Calculated properties

According to HSE06 hybrid DFT, monoclinic calcium lanthanum indium sulfide (Ca2LaInS4) (space group P2/m) (under biaxial strain of -2.4% in the (001) plane) has a computed band gap of 0.27 eV.